Calculated properties

We ran rev-vdW-DF2 on an adatom of hydrogen on the (111)-oriented molybdenum surface (least strongly bound atom of the H adlayer (9.7 nm⁻², 5 per cell), lowest-energy site, other adatoms remaining on the surface) and found that its vibrational frequency of H in the fixed host (lowest of three modes) is 505 cm⁻¹, its vibrational frequency of H in the fixed host (middle of three modes) is 835 cm⁻¹ and its vibrational frequency of H in the fixed host (highest of three modes) is 1260 cm⁻¹.